Calculated properties

r2SCAN run on hexagonal YNi2Ga in P63/mmc finished: ΔHf = -0.6 eV/atom